DFT results

Q: What does DFT-r2SCAN give for YInAl<sub>2</sub>O<sub>6</sub> (Cm)?
A: The crystal density is 5.204 g/cc, the mean nearest-neighbour distance is 1.941 Å, the unit-cell edge length a is 11.23 Å, the unit-cell parameter b is 3.092 Å, the cell parameter along the c axis is 6.692 Å and the conventional unit cell angle β is 103.8 °.

Q: What does PBEsol+DMFT give for iron carbodiimide (FeCN<sub>2</sub>) (Cmcm)?
A: The max. long-lived d moment (PM state) is 3.685 Bohr magnetons and the highest instantaneous on-site magnetic moment of the d electrons is 3.733 Bohr magnetons.

Q: What does WC give for InNi<sub>5</sub> (P-62m)?
A: The density of states within about 0.2 eV of the Fermi energy is 1.376 states/eV per atom, the near-E<sub>F</sub> spin polarization is -52.40 % and the max. atomic spin moment m<sub>s</sub> is 0.367 Bohr magnetons.

Task: estimate the RPA@r2SCAN result for MoWB4 (R-3m) (R-3m order with 14% unlike pairs).
Answer: formation energy per atom -0.4 eV per atom

Q: What does DFT-PBEsol give for Ti<sub>5</sub>Ni<sub>4</sub>Pt (P4/mmm)?
A: The atomic volume is 13 Å³ per atom.

Task: estimate the DFT-PBEsol result for FeCo<sub>3</sub>Al<sub>2</sub> (P4/mmm).
Answer: net magnetic moment μ 0.8 μB per atom

Q: What does DFT-PBEsol give for La2CdZnBi2O2 (P-4m2)?
A: The formation energy per atom is -1.7 eV per atom.

Q: What does PET-OMat-S (machine-learned potential) give for MnFeSn2 (P4/mmm) (remark: not the ground state)?
A: The atomic volume is 16 Å³ per atom.

Task: estimate the DD-r2SCANH result for Mg<sub>4</sub>SSe<sub>2</sub>Te (Fmm2).
Answer: calculated energy gap 4.2 eV

Task: estimate the PBEsol+U result for FeNiF<sub>6</sub> (R-3).
Answer: net magnetic moment μ 0.8 μB per atom

Task: estimate the PET-OMat-S (machine-learned potential) result for Nb2TaVSi4Sb4 (I4mm).
Answer: Voigt–Reuss–Hill shear modulus 90.11 GPa, VRH Young's modulus 220.8 GPa, stiffness matrix element C11 285.1 GPa, stiffness matrix element C12 46.22 GPa, stiffness matrix element C13 73.46 GPa and stiffness matrix element C33 250.4 GPa

Task: estimate the DFT-HSE06 result for BaNiCu2 (R3m) (+2% biaxial strain in the (0001) plane).
Answer: calculated energy gap 0.0 eV